Calculated properties

When the complex formed by a gallium-on-arsenic antisite and a carbon-on-arsenic substitution (Ga(As)–C(As)) in ZB gallium(III) arsenide (defect charge -1, Cs point symmetry) is calculated with PBEsol at r2SCAN's lattice (remark: the structure may be metastable in r2SCAN; may depend on the cell's size and k-points), the ⟨d(C–Ga)⟩ over 4 Ga neighbors of the defect C is 2.034 angstrom.